Simulation summary

PBEsol run on C11b Ni2Ta finished: density of electronic states g(E) within roughly 0.4 eV on either side of the Fermi level = 0.485 states/eV per atom, maximum zone-centre phonon frequency ω_max of the modelled cell = 257.4 cm⁻¹
Stillinger-Weber (force field) run on HgCd6S6Se (No. 160) (remark: without LO-TO splitting) finished: highest optical phonon frequency at Γ = 379 cm⁻¹
PBEsol run on Lu2AsPO8 (I-4m2) finished: direction-averaged hole mass m_h (harmonic mean) = 3.940 m_e, Voigt–Reuss–Hill shear modulus = 66.02 GPa, VRH-averaged elastic modulus E = 172.7 GPa, maximum zone-centre phonon frequency ω_max of the modelled cell = 1017 cm⁻¹, mixing energy relative to LuPO4 and LuAsO4 in the I41/amd structure = 6.780 meV atom⁻¹, Poisson's ratio ν_H in the Hill approximation = 0.308
PBEsol run on Rb2SF4Br2 (I4/mmm) finished: elastic stiffness coefficient c33 = 16.81 GPa, elastic stiffness coefficient c44 = 3.32 GPa, Poisson's ratio ν_H in the Hill approximation = 0.359, longitudinal sound velocity v_l (polycrystalline) = 2.510 km/s, isotropic aggregate V_S = 1.177 km/s, θ_D from elastic constants = 135.9 K
HSE06 run on Sc6Se5S (No. 189) finished: density of electronic states g(E) within roughly 0.4 eV on either side of the Fermi level = 0.448 states/eV per atom, maximum zone-centre phonon frequency ω_max of the modelled cell = 285.5 cm⁻¹, mixing energy relative to ScS and ScSe in the P63/mmc structure = 4.193 meV atom⁻¹
HSE06 run on H-phase AlTi2N, -0.5% (0001) biaxial strain finished: average volume per atom = 12.8 Å^3/atom
PBEsol run on SnInAgHf (No. 47) finished: density of electronic states g(E) within roughly 0.2 eV on either side of the Fermi level = 0.408 states/eV per atom, average v_F = 6.507 10⁵ m/s, Voigt–Reuss–Hill shear modulus = 37.09 GPa, VRH-averaged elastic modulus E = 99.17 GPa, ħω_p (directional average) = 5.673 eV, bulk resistivity × MFP, directional mean = 12.45 10⁻¹⁶ Ω m²
r2SCAN-L run on Sc2AsS (No. 12) finished: density of electronic states g(E) within roughly 0.4 eV on either side of the Fermi level = 0.428 states/eV per atom